Task: estimate the HSE03 result for trigonal CaNi₂InZn₂ in P-3m1 (at the lattice parameters of CaNi₂AgZn₂).
Answer: calculated band gap 0.00 eV

Q: What does DFT (PBEsol) give for LuCoZn in Imma?
A: The volume is 15.3 Å³ per atom.

Task: estimate the DD-r2SCANH result for rhombohedral GaAl₃SbAs₃ in R3m.
Answer: calculated smallest direct gap 1.578 eV

Q: What does vdW-DF3-opt1 give for trigonal GePb₂Te₃ in P-3m1 (under 6 GPa pressure)?
A: The lowest optical phonon at the zone centre (negative if imaginary) is 61.69 cm⁻¹.

Task: estimate the MACE-MPA-0 (machine-learned potential) result for cubic Cu₃Cd in Pm-3m.
Answer: formation energy 0.07 eV per atom

Q: What does rVV10 give for BiSbS3 in Pmn21 (on the lattice of BiSbSe3) (remark: without LO-TO splitting)?
A: The highest zone-center phonon frequency is 296 cm⁻¹.

Q: What does PET-MAD-S 1.6 (machine-learned potential) give for Au2CdGeTe4 in I-42m?
A: The formation energy is -0.15 eV per atom.

Task: estimate the DFT-LDA result for monoclinic CsRb₃Tl₂In₂Te₄ in Pm.
Answer: formation energy -0.59 eV per atom

Task: estimate the DFT (PBEsol) result for Cd2GeS4 in I-4 (on the lattice of Cd2GeSe4) (remark: without LO-TO splitting).
Answer: highest zone-center phonon frequency 348 cm⁻¹

Q: What does PET-OMat-S (machine-learned potential) give for tetragonal Ag₂CuSn in P4/mmm (remark: without LO-TO splitting)?
A: The highest zone-center phonon frequency is 151 cm⁻¹.

Q: What does PET-OMat-S (machine-learned potential) give for cubic RhPtAs in F-43m?
A: The formation energy is -0.29 eV per atom.

Q: What does rVV10 give for monoclinic NbOClBr₂ in C2 (under uniaxial strain of -2.4% in the [100] direction)?
A: The calculated band gap is 1.86 eV.

Q: What does DFT (PBEsol) give for orthorhombic LaGaTeSe in Pmc2₁?
A: The shear modulus (Hill average) is 39.82 GPa, the Young's modulus (Hill average) is 98.13 GPa, the highest zone-centre vibration of the computed cell is 200.4 cm⁻¹, the energy of mixing from LaGaSe2 and LaGaTe2 in the Pmc21 structure is -6.933 meV/atom, the Poisson's ratio (Hill average) is 0.232 and the longitudinal speed of sound in a polycrystal is 4.132 km/s.

Task: estimate the DFT (r2SCAN) result for HfZr2TiO8 in I-42m (+1% biaxial strain in the (001) plane) (remark: without LO-TO splitting).
Answer: highest zone-center phonon frequency 738 cm⁻¹

Task: estimate the DFT (r2SCAN) result for TiSi3C4 in Amm2 (+0.75% uniaxial strain along [010]).
Answer: longest distance from Si to its first shell of neighbours 1.943 Å and mean transverse strain -0.187 %

Task: estimate the DFT (PBEsol) result for tetragonal AlB₂N₃ in P-4m2 (under 3 GPa pressure).
Answer: lowest optical phonon at the zone centre (negative if imaginary) 187.3 cm⁻¹

Task: estimate the DFT (PBEsol) result for tetragonal yttrium disilicide (uniaxially strained by +3% along [100], zero transverse strain).
Answer: density of states within about 0.2 eV of the Fermi level 0.427 states/eV per atom, energy relative to the unstrained cell 5.692 meV/atom and uniaxial stress, positive in tension 3.361 GPa

Q: What does DFT-LDA give for tetragonal Fe₂AlSi in P4/mmm (remark: without LO-TO splitting)?
A: The highest zone-center phonon frequency is 396 cm⁻¹.

Task: estimate the r2SCAN+D3(BJ) result for rhombohedral HfSn₂S₆ in R-3 (under 0.5 GPa pressure).
Answer: lattice constant a 6.330 Å, lattice constant c 17.66 Å, density 4.946 g/cm³, mean distance to the nearest neighbour 2.562 Å, shortest distance from S to its first shell of neighbours 2.562 Å and longest distance from S to its first shell of neighbours 2.566 Å

Task: estimate the HSE06+D3(BJ) result for rhombohedral Ta₃NbSe₈ in R3m.
Answer: volume 20.5 Å³ per atom

Q: What does M11 give for yavapaiite-type BaGeP₂O₈ in C2/m?
A: The calculated smallest direct gap is 12.02 eV.

Q: What does SOGGA give for orthorhombic Ta₃MoC₄ in Pmmm?
A: The volume is 10.7 Å³ per atom.

Q: What does DFT (PBEsol) give for Ba4Te3S in Pm-3m?
A: The volume is 39.6 Å³ per atom.

Task: estimate the hybrid DFT (HSE06) result for tetragonal Cu₂SiO₄ in I-42d (remark: doubtful).
Answer: calculated band gap 2.51 eV